Computed values

TPSS run on CdInAlO4 [R3m], (11-20) surface, thickness t = 8.4 Å finished: ionization potential = 5.79 eV